Calculated properties

Formula & Symmetry & Functional & Relative energy vs. the Imm2 ordering with 62% heteroatomic pairs [meV atom⁻¹] \\
\hline
monoclinic Ta$_{2}$CN & Cm & MACE-MPA-0 (machine-learned potential) & -3.161 \\